Calculations on tetragonal Rh₂W (I4₁/amd) with LDA yield an electronic DOS in a window of about ±0.4 eV centered on the Fermi energy of 0.795 states/eV per atom.
Calculations on orthorhombic Co₂Si₃Ti₃ (Cmcm) with r²SCAN yield an electronic DOS in a window of about ±0.4 eV centered on the Fermi energy of 0.732 states/eV per atom.
Calculations on BiSbTe2O7 (C2) with PBEsol yield an average volume per atom of 15.8 Å³/atom.
With HSE06, we obtain for triclinic C₁₃F₂Hf₃Mo₃Zr₉ (P1) (dopants far apart) an electronic DOS in a window of about ±0.4 eV centered on the Fermi energy of 0.198 states/eV per atom.